Calculated properties

formula & space group & theory & density ρ [g/cc] & energy relative to competing phases [meV per atom] & electronic density of states at the Fermi level N(E_F) [per eV per atom] \\
\hline
Hf2AsTe2 & R-3m, No. 166 & optB86b-vdW & 8.97 & -17 & 0.33 \\